* cobalt silicide (CoSi₂) (space group Fm-3m, #225), (111) slab, outer planes as cut: Si/Co/Si/Si at depths of 0.0/0.8/1.5/3.1 Å: RPBE//rev-vdW-DF2 (remark: not checked against measurements) surface energy per unit area 1.3 J m-2
* amorphous multicomponent oxide with In, Ga and Zn cations in a mole ratio of 2:1:2, O atom (bonded to 3 In and 1 Zn at 1.98 to 2.27 Å), defect-free, quenched sample 1: HSE06 on r2SCAN geometries (remark: such values missed their lab check; a learned potential made the glass) nuclear quadrupole coupling constant C_Q of ¹⁷O 1.28 MHz
* β-Si₃N₄, Si–vacancy defect pair (Si(N)–V(N)), charge +1, spin 1/2, on the N site with 3 Si at a mean 1.73 Å and the N site with 3 Si at a mean 1.74 Å, about C1 symmetry, nucleus: Si with 2 N at 1.79 to 1.82 Å and 1 Si at 2.22 Å, 2.62 Å from the atom with the most spin: hybrid DFT (HSE06) (remark: the isotropic part lacks core polarization) ²⁹Si A-tensor principal component of least magnitude 43.2 MHz, middle principal silicon-29 HFC value by magnitude 73.5 MHz, silicon-29 hyperfine interaction along the principal axis of strongest coupling 82.4 MHz
* gaseous NbFCl3, name: trichlorofluoroniobium: ωB97X-D3(BJ) niobium–fluorine distance 1.847 angstrom, centre-to-ligand Nb–Cl distance 2.270 angstrom, θ_min(Cl–Nb–Cl) 105 °, maximum Cl-Nb-Cl angle 112 °, smallest Cl–Nb–F bond angle 105 °, θ_max(Cl–Nb–F) 124 °
* single B_Mo defect on a site 2.3 Å under the stepped (321) surface of Mo, B relaxes off the site: rev-vdW-DF2 (remark: this method missed its lab check on pure metals) substitution energy of B for Mo (B referenced to gas-phase BH₃ minus 3/2 H₂, Mo to solid Mo) -0.18 eV, E_seg (vs. equivalent site 4.0 Å deep, negative when this site is preferred) -1.06 eV
* post-reaction complex for the gas-phase ligand metathesis InCl₃ + BH₃ → InHCl₂ + BH₂Cl, singlet: ωB97M-V//ωB97X-D3(BJ) (remark: not checked against measurements) enthalpy relative to the separated reactants at 298 K -80.0 kJ mol⁻¹
* a Si vacancy near the interface of SiO2 on Si0.75Ge0.25(001) strained to Si, 4.8 Å into the Si0.75Ge0.25 from interface 2, at a site bonded to 1 Ge + 3 Si: hybrid DFT (HSE06) (remark: one site in one model; a nearby site is lower; a lower state of another sort isn't counted; includes a wider rearrangement of the stack; this method missed its lab check) effective correlation energy U for defect charge q = -1 0.38 eV
* Li–Sc pair (neutral atoms, isolated), lowest electronic state found, positive if the Sc end is positive: scalar-relativistic r2SCAN dipole moment at a separation of 2.2 Å -1.53 D, dipole moment at a separation of 2.4 Å -1.74 D
* *Si₃H₈ + *Cl → *SiH₃SiH₂SiH₂ + *HCl over Si-terminated TiSi(210) (cell axes b < c < a): harmonic transition-state theory on r2SCAN+rVV10//rev-vdW-DF2 (remark: the same calculation in rev-vdW-DF2 missed its lab check on barriers; an adsorbate has partly split; a lower path, on which other bonds change too, may exist) 200 °C forward rate constant per site at unit coverages, log10(k/s⁻¹) -3.0, 300 °C forward rate constant per site at unit coverages, log10(k/s⁻¹) -0.1, 400 °C forward rate constant per site at unit coverages, log10(k/s⁻¹) 1.9, log10 of the reverse reaction rate per site in s⁻¹ at unit coverages and 300 °C 7.2
* α-quartz SiO₂ (space group P3₂21, #154), Si vacancy (V(Si)), charge -4, atom: O with 1 Si at 1.54 Å, 1.7 Å from the defect: PBEsol ΔSCF on r2SCAN geometries (remark: such values missed their lab check; an unsure alignment) O 1s core-level shift (CLS) referenced to the ideal bulk crystal -6.60 eV
* *CH₃CO → *CH₃C + *O over Ru(10-15): rev-vdW-DF2 (remark: this method missed its lab check) activation barrier relative to the adsorbed reactant 0.57 eV
* unsupported 6-cation-layer (010) slab cleaved from ferroelectric o-Hf₀.₅Zr₀.₅O₂ (Pca21), polar axis c, Hf and Zr in alternate planes, 1×2 cell, bare: r2SCAN+rVV10 (remark: not checked against measurements; it may have no barrier to the lower form; only metastable; the k-mesh can miss a band edge) mean IE of the two faces 7.39 eV, χ (mean of both faces) 3.21 eV, calculated energy band gap (counting any surface states) 4.2 eV
* subsurface interstitial O under the Si-terminated MnP-type RhSi(011) surface, axes b < a < c, 1.3 O atoms/nm², most stable site 2.15 to 4.3 Å deep: rev-vdW-DF2 (remark: a whole plane shifted sideways, so it may depend on the slab's size) largest host-lattice atomic displacement u_max 0.57 angstrom, host deformation energy 1.31 eV
* zincblende AlAs (space group F-43m, #216), interstitial Mg (Mgᵢ), charge +2, no free-carrier scattering, 1e20 defects/cm³: PBEsol (partly with r2SCAN force constants) + T-matrix and Boltzmann transport (remark: the same calculation in r2SCAN missed its lab check on dopants that give free carriers; the defect's scattering is probably a little low) average inverse relaxation time for phonon-defect scattering at 0.5 THz 0.0096 ns⁻¹, average inverse relaxation time for phonon-defect scattering at 1 THz 0.21 ns⁻¹, average inverse relaxation time for phonon-defect scattering at 1.5 THz 1.6 ns⁻¹, average inverse relaxation time for phonon-defect scattering at 2 THz 13 ns⁻¹, average inverse relaxation time for phonon-defect scattering at 3 THz 89 ns⁻¹, average inverse relaxation time for phonon-defect scattering at 4 THz 130 ns⁻¹
* aqueous cleavage of the Si-H bond of Si(SiH3)(PH2)(OH)-H (a cluster model of silicon with phosphorus) by HF, 3 further explicit waters, etchant at 1 mol/L, associative path: r2SCAN-D4/SMD//B3LYP-D4 (remark: this method missed its lab check) Gibbs free energy of activation ΔG‡ at 25 °C for the greatest climb from the reactants or any previously reached minimum 46.5 kJ mol⁻¹, log₁₀(k_TST/s⁻¹) per bond (25 °C, [etchant] = 1 M) 4.6
* gas-phase abstraction Ni(EtCp)2 + OH → Ni(cyclo[C(CHCH3)CHCHCHCH])(EtCp) + H2O: ωB97X-D3(BJ) S(TS) − S(separated reactants) at 298 K and 1 bar on the doublet spin surface -171.6 J/(mol K), zero-point energy correction to the activation enthalpy from separated reactants (doublet pathway) 2.3 kJ mol⁻¹
* dissociation of AsS₂ into AsS and S in the gas phase: CCSD(T)//ωB97X-D3(BJ) (remark: not checked against measurements) bond dissociation energy at 0 K 2.53 eV
* (0001) surface of fluorinated α-Al₂O₃, 15.3 F atoms/nm², reaction Al(HCOO)2* + F* → Al vacancy + AlF(HCOO)2(g) at a top Al atom (originally bonded to 3 O and 3 F), 1.37 nm² cell: rev-vdW-DF2//r2SCAN+rVV10 (remark: not checked against measurements) energy cost of releasing the etch product from the surface into the gas phase 2.62 eV
* coherently strained Cu on Ir(100): DFT-PBEsol (remark: the same calculation in r2SCAN+rVV10 missed its lab check on wetting) wetting energy per atom for monolayer 1 (relative to unstrained bulk metal, negative if wetting is favorable) -0.53 eV, differential formation energy per atom of monolayer 2 (reference: unstrained bulk metal) 0.07 eV, differential formation energy per atom of monolayer 3 (reference: unstrained bulk metal) 0.00 eV, change in surface free energy from the first ML at 0 K, with the metal chemical potential set to the bulk metal -1.15 J m-2, per-atom atomization energy of the first adsorbed monolayer, to free atoms and the bare substrate 4.60 eV, ΔE_bury per atom (first ML beneath one substrate layer) 1.14 eV
* a (001) superlattice of anatase TiO2 and ZrO2, 3 and 1 cation planes in turn, stress-free, space group C2, the ideal anatase cell's axes a ≤ b: DFT-PBEsol (remark: the same calculation in PBEsol on the r2SCAN+rVV10 structure missed its lab check) optical dielectric constant ε_opt (E ∥ a) 6.12, bb component of the electronic dielectric tensor 6.12, high-frequency dielectric constant along c 5.57
* MAX-phase V₂GaC: LAK (remark: not checked against measurements) total Fermi surface area, summed over both spins 25.7 Å⁻², Fermi velocity averaged over the Fermi surface 3.96 ×10⁵ m/s, DOS at EF 0.580 states/(eV atom)
* m-HfO₂, N atom occupying an O lattice site (N(O)), on the O site with 3 Hf neighbours at a mean 2.08 Å, net spin 0 μB at charge +3 and 1 μB at charge +2, in a metastable form at charge +2: DFT (r2SCAN) (remark: one charge is never the lowest (negative U)) mass-weighted displacement ΔQ between charge states +3 and +2 5.02 amu^½ Å, ΔR_max between charge states +3 and +2 0.75 angstrom
* distorted, bare (100) slab of cubic TaN, Hf atom (bonded to 3 N and 5 C, and to N of the surface) of intact adsorbed HfCp(NMe2)3, coverage 0.65 per nm²: r2SCAN ΔSCF on r2SCAN+rVV10 geometries (remark: its lab check passed, but had no case like this; the thin slab distorts; the surface is metastable, as it has a lower form; the slab is probably too thin, so it may be 0.4 eV off; its calibration, in a metal, may not carry over; a bond of the surface opens; less sure for a transition metal in a compound) BE(Hf 4f7/2) relative to the Fermi edge with single-line experimental calibration 15.78 eV
* α-phase AlF₃(11-20), ligand transfer F* + TiCl4 → Cl* + TiFCl3, which hands Cl to a top Al atom (originally bonded to 5 F), 1.39 nm² cell: r2SCAN+rVV10 (remark: this method missed its lab check on barriers; a higher saddle may lie on the way; a ligand has nearly transferred in the adsorbed state; a lower path may exist) energy barrier from the adsorbed state 0.36 eV
* bare C54-TiSi₂(001) slab, reaction [C2H6N]* + HfCl4 → Cl* + [C2H6N]HfCl3 at a full inhibitor layer of (dimethylamino)trimethylsilane (bound by SiMe3(NMe2) → SiC3H9* + C2H6N*; 1.3 per nm²), 1.57 nm² cell, gas at 10 Pa: transition-state theory on r2SCAN+rVV10 (remark: not checked against measurements; from a constrained structure, not a true saddle; the slab has a lower form; the top may be a constrained point on the way into the layer; with estimated vibrations) log10 of the net rate per site in s⁻¹ at 150 °C, ignoring competing reactions -0.8, log10 of the net rate per site in s⁻¹ at 250 °C, ignoring competing reactions 3.0, log10 of the net rate per site in s⁻¹ at 350 °C, ignoring competing reactions 3.6
* amorphous multicomponent oxide with In, Ga and Zn cations in a mole ratio of 1:3:2, Zn atom (neighbours O at 1.84, 1.89 and 1.95 Å; nearest metal Ga at 2.91 Å; 2.4 Å from the defect) at an O vacancy (charge +2; the missing O was bonded to 1 Ga and 2 Zn; nearest metals Zn at 2.4 Å, Zn at 2.6 Å, Ga at 2.8 Å, Ga at 3.4 Å and Ga at 3.4 Å): LAK ΔSCF on r2SCAN geometries (remark: not checked against measurements; a learned potential made the glass; without the cell's charged background, about 0.2 eV higher per unit of positive charge) XPS chemical shift ΔEb of the Zn 2p level relative to its mean in the defect-free film 0.31 eV
* wz-AlN:Zn,Ti with 8.33% Zn and 8.33% Ti as percentages of all cation sites, stress-free, one quasi-random Al40Zn4Ti4N48 cell, uniform polarization reversal through the layered hexagonal structure: r2SCAN+rVV10 VTS per cation 20.10 Å^3, c/a ratio in the transition-state geometry 1.300, calculated energy band gap (at the transition state) 1.6 eV
* diamond cubic Si, interstitial Ru (Ruᵢ), charge -1, spin 1/2, about D2d symmetry, nucleus: Si with 4 Si at 2.36 Å, 6.09 Å from the atom with the most spin, mean of 8 alike: hybrid DFT (HSE06) net spin within the atom's Voronoi cell 0.000 electrons
* transition state of the gas-phase ligand metathesis of Ir(CH₂CHCH₂)(CO)₃ with AlH₃ yielding IrH(CO)₃ and AlH₂(CH₂CHCH₂), singlet path: ωB97X-D3(BJ) magnitude of ν_imag 116 1/cm, Hirshfeld charge of the first reactant fragment 0.25 e
* free pair of neutral silicon atoms, lowest electronic state found, head-on collision, by centre-of-mass energy: scalar-relativistic ωB97M-V (remark: not checked against measurements) minimum approach distance at an energy of 1000 eV 0.3921 angstrom, minimum approach distance at an energy of 3000 eV 0.2386 angstrom
* molybdenum carbide (MoC) (space group P-6m2, #187), Co diffusing by the vacancy mechanism, on Mo's site, paired with a vacancy of Mo, rich limits set by the pure elements or spontaneous vacancies, ignoring other compounds: DFT (r2SCAN) (remark: this method missed its lab check; diffusion in real samples may be far faster) activation energy for diffusion including vacancy formation in the molybdenum-rich limit 8.47 eV, activation energy for diffusion including vacancy formation in the carbon-rich limit 8.04 eV
* CaSi (space group Cmcm), Si vacancy: r2SCAN + dilute-defect thermodynamics (remark: this method missed its lab check on diffusion in compounds; uses lower magnetic states in which it wasn't relaxed) Arrhenius formation energy at 300 °C at exact stoichiometry 1.41 eV, apparent activation energy of defect formation at 300 °C for a 0.2 at.% Ca excess 0.00 eV, apparent activation energy of defect formation at 300 °C for a 0.2 at.% Si excess 2.57 eV